When Hf2NbSn (space group Cmcm) is calculated with r2SCAN, the mean ε2 of the transitions between bands from 800 to 2500 nm is 35.1, the mean absorption of a small sphere in water from 700 to 1350 nm is 5.2 μm² per μm³ and the mean absorption of a small sphere in water from 400 to 700 nm is 11.6 μm² per μm³. We ran r2SCAN on cubic AlTi3N4 (space group No. 221) and found that its resistivity at 300 K of a square wire 8 nm wide in r2SCAN, with any correction for spin-orbit coupling is 28.3 μΩ cm, its Drude lifetime of the electrons at 300 K in r2SCAN, with any correction for spin-orbit coupling is 5.1 fs, its phonon-limited resistivity at 77 K by Ziman's formula in r2SCAN, with any correction for spin-orbit coupling is 1.99 μΩ cm, its plasma energy in r2SCAN, with any correction for spin-orbit coupling is 6.72 eV, its rise of the phonon-limited resistivity with temperature at 300 K in r2SCAN, with any correction for spin-orbit coupling is 0.417 % per K and its ratio of the highest to the lowest resistivity by direction in r2SCAN, with any correction for spin-orbit coupling is 1.00. We ran HSE06 on monoclinic AgZnGaTe3 (space group No. 8) and found that its calculated least direct gap is 0.91 eV, its density is 5.72 g/cm³ and its energy above competing phases is 17 meV/atom. When Hg2WO4 (space group C2/c) is calculated with r2SCANh, the calculated band gap is 2.81 eV. We ran r2SCAN on Ag2MgSiTe4 (space group I-42m) and found that its electronic permittivity by r2SCAN is 7.99. We ran r2SCAN on cubic AuGeTe (space group No. 198) and found that its density is 9.35 g/cm³, its energy above competing phases is 38 meV/atom, its cohesive energy is 3.22 eV/atom and its states at Fermi level is 0.43 per eV per atom. We ran PBEsol+DMFT at 600 K with no U on the anions on hexagonal Ba3FeRu2O9 (space group No. 194) (double counting: following, bands: pbesol, kelvin: 600, wavelength: 633) and found that its paramagnet's gap in DMFT's optics is 0.0 eV, its reflectance at 633 nm by DMFT is 18 %, its absorption coefficient at 633 nm by DMFT is 9.4 per μm, its weight of the conductivity under 0.5 eV by DMFT, as a share of the bands' is 52 %, its solar absorptance of a metal's flat surface by DMFT is 76 % and its daylight transmittance of a metal's 10 nm film by DMFT is 71 %. When La7Ni3 (space group P63mc) is calculated with r2SCAN, the bulk modulus is 42 GPa. We ran the Boltzmann equation for a metal (r2SCAN, scaled by Ziman's formula, with PBEsol's spin-orbit correction) on tetragonal PbLa4Se3 (space group No. 139) and found that its phonon-limited resistivity at 77 K by Ziman's formula in r2SCAN, with any correction for spin-orbit coupling is 6.95 μΩ cm. When Zn2TeS (space group I-42d) (temperature: 300, bands: hse06, carriers: electrons, doping: 19) is calculated with phonons at Γ and the response to a field (r2SCAN), the static permittivity, as AMSET was given it is 10.0 and the polar phonon's effective energy is 33 meV. We ran r2SCAN on the (1 1 4) surface plane of T2-phase Ta5GeB2 and found that its surface energy is 2.99 J/m2. When monoclinic Ge2TeSe2 (space group No. 9) is calculated with r2SCAN+rVV10, the volume is 35.2 Å³/atom. We ran r2SCAN on orthorhombic Ag5Si2 (space group No. 63) and found that its width of the hyperbolic range of photon energy is 0.00 eV, its chroma C* is 9, its lightness L* is 86, its redness a* is 3, its yellowness b* is 8 and its least plasma energy over polarisations is 4.82 eV. When monoclinic La6Ga11NbO28 (space group No. 5) is calculated with r2SCAN, the volume is 13.1 Å³/atom. We ran r2SCAN on orthorhombic TlAlSiO4 (space group No. 62) and found that its net moment is 0.00 μB/atom. When the (0 2 1) surface plane of orthorhombic Ca2Ni2Cu (space group No. 64) (NM calculation) is calculated with r2SCAN+rVV10, the surface energy is 1.13 J/m2. When Hg2CdTe3 (space group Imm2) is calculated with r2SCAN+rVV10, the shear modulus is 13 GPa and the Young's modulus is 36 GPa. We ran r2SCAN on tetragonal CuMg2InS4 (space group No. 121) and found that its density is 3.35 g/cm³ and its energy above competing phases is 30 meV/atom. When tetragonal LaHfRh (space group No. 139) (spin-orbit: if heavy) is calculated with the Boltzmann equation for a metal (r2SCAN, scaled by Ziman's formula, with PBEsol's spin-orbit correction), the phonon-limited resistivity at 77 K by Ziman's formula in r2SCAN, with any correction for spin-orbit coupling is 10.92 μΩ cm. When orthorhombic Ca2HfO4 (space group No. 55) (temperature: 300, mass of: Ca, mass: 137.0) is calculated with Boltzmann equation in r2SCAN, with Ca's mass set to 137, the mean lattice thermal conductivity at 300 K by the Boltzmann equation in r2SCAN, with one element's mass changed is 7.93 W/(m K), the lattice thermal conductivity in its best direction at 300 K by the Boltzmann equation in r2SCAN, with one element's mass changed is 11.19 W/(m K), the lattice thermal conductivity in its worst direction at 300 K by the Boltzmann equation in r2SCAN, with one element's mass changed is 6.25 W/(m K), the ratio of the best direction's lattice thermal conductivity to the worst's at 300 K by the Boltzmann equation in r2SCAN, with one element's mass changed is 1.79, the mean lattice thermal conductivity with one isotope of each element at 300 K by the Boltzmann equation in r2SCAN, with one element's mass changed is 8.04 W/(m K) and the mean width of the phonons, as a share of their frequency, at 300 K by the Boltzmann equation in r2SCAN, with one element's mass changed is 2.19 %. When cubic Pd4Al (space group No. 198) is calculated with r2SCAN, the shear modulus is 45 GPa and the Young's modulus is 124 GPa. We ran HSE06 on AgCuIn2Te2Se2 (space group C2) (temperature: 300) and found that its lattice thermal conductivity along c at 300 K by the Boltzmann equation in HSE06 is 2.56 W/(m K). We ran r2SCAN on the (11-22) surface plane of hexagonal CaBeGe (space group No. 187) and found that its work function is 3.74 eV. When the (100) surface of ScGe3Te6 (space group P21/m) is calculated with r2SCAN+rVV10, the work function is 4.73 eV. When orthorhombic TiNbB2 (space group No. 38) is calculated with r2SCAN, the bulk modulus is 244 GPa. When monoclinic AsN9 (space group No. 14) is calculated with HSE06+D3, the volume is 14.4 Å³/atom. When cubic CaGdAl4 (space group No. 216) is calculated with r2SCAN, the volume is 20.7 Å³/atom. When tetragonal Cu2MgSnTe4 (space group No. 121) is calculated with r2SCAN+rVV10, the volume is 29.5 Å³/atom. We ran r2SCAN on SrRh2Ga2 (space group Fddd) and found that its density is 7.06 g/cm³, its energy above competing phases is -54 meV/atom, its cohesive energy is 4.43 eV/atom and its states at Fermi level is 0.02 per eV per atom. When Pb2YSbO6 (space group C2/c) is calculated with G0W0@r2SCAN (with r2SCAN's spin-orbit coupling added), the calculated least direct gap by G0W0 with spin-orbit coupling is 4.08 eV and the calculated excess of the least direct gap over the band gap by G0W0 with spin-orbit coupling is 0.00 eV. We ran r2SCAN on the (1 0 0) surface plane of tetragonal pentavanadium trisilicide (space group No. 140) and found that its surface energy is 2.75 J/m2. We ran AMSET without the carriers' screening of phonons (r2SCAN's bands fitted to HSE06's, with spin-orbit coupling) on chalcopyrite zinc silicon arsenide and found that its share of polar phonons in the pure crystal's scattering of holes at 600 K is 89 %, its ratio of the best axis's peak power factor with holes at 600 K by AMSET to the worst axis's at that doping is 1.1, its peak power factor with holes at 600 K by AMSET along the best axis is 41.6 μW/(cm K²), its conductivity with 10¹⁹ holes per cm³ at 600 K by AMSET is 119 S/cm and its mobility with 10¹⁹ holes per cm³ at 600 K by AMSET is 74 cm²/(V s).